Q: What does SCAN give for simple cubic germanium (space group Pm-3m, no. 221)?
A: The density of states N(E) averaged over approximately E_F ± 0.2 eV is 0.447 states/eV per atom, the average Fermi velocity is 14.98 10⁵ m/s, the Voigt–Reuss–Hill shear modulus is 28.98 GPa, the E_VRH is 77.49 GPa, the C11 is 169.4 GPa and the C12 is 34.07 GPa.
In the lab, Ge (Fd-3m) shows a shear modulus of 52 GPa (300 K) and a Young's modulus of 130.3 GPa (298 K, quasi-isotropic).

Q: What does r2SCAN give for ordered W0.25Mo0.75N (space group P2/m, no. 10) (+3% uniaxial strain along [010], other dimensions held)?
A: The density of states N(E) averaged over approximately E_F ± 0.2 eV is 0.427 states/eV per atom.

Task: estimate the PBE+D3(BJ) result for FeSbS4 (space group P-6m2, no. 187).
Answer: density of states N(E) averaged over approximately E_F ± 0.2 eV 0.524 states/eV per atom, electron spin polarization in an energy window around E_F -36.94 % and largest on-site spin moment 1.775 Bohr magnetons

Q: What does r2SCAN+D3(BJ) give for WHfSSe3 (space group P3m1)?
A: The density of states N(E) averaged over approximately E_F ± 0.2 eV is 0.203 states/eV per atom.

Task: estimate the PBEsol result for ruthenium monosilicide (space group P63/mmc, no. 194) (started as NiAs type).
Answer: density of states N(E) averaged over approximately E_F ± 0.2 eV 0.517 states/eV per atom, average Fermi velocity 2.368 10⁵ m/s and structural energy difference relative to the P213 form 275.8 meV per atom

Q: What does rev-vdW-DF2 give for GaSc3C (space group Pm-3m, no. 221) (remark: doubtful)?
A: The density of states N(E) averaged over approximately E_F ± 0.2 eV is 0.160 states/eV per atom.

Task: estimate the r2SCAN+rVV10 result for Zr2SnCGe2 (space group P3m1, no. 156).
Answer: density of states N(E) averaged over approximately E_F ± 0.2 eV 0.515 states/eV per atom

Task: estimate the r2SCAN result for AlTi5SiC3 (space group R3m, no. 160) (on the lattice of Hf5AlSiC3).
Answer: density of states N(E) averaged over approximately E_F ± 0.2 eV 0.389 states/eV per atom

Task: estimate the LDA result for GeVCSn (space group P-4m2).
Answer: density of states N(E) averaged over approximately E_F ± 0.2 eV 0.671 states/eV per atom, electron spin polarization in an energy window around E_F 16.66 % and largest on-site spin moment 0.790 Bohr magnetons

Task: estimate the revPBE result for sodium disulfide (space group F-43m, no. 216).
Answer: density of states N(E) averaged over approximately E_F ± 0.2 eV 3.063 states/eV per atom and average Fermi velocity 1.133 10⁵ m/s

Task: estimate the PBEsol result for BiIn2Pd2 (space group P3m1, no. 156).
Answer: density of states N(E) averaged over approximately E_F ± 0.2 eV 0.410 states/eV per atom

Task: estimate the PBE result for Sr2TiTaO6 (space group P4/mmm) (+4.5% shear strain between [110] and [001]).
Answer: density of states N(E) averaged over approximately E_F ± 0.2 eV 0.204 states/eV per atom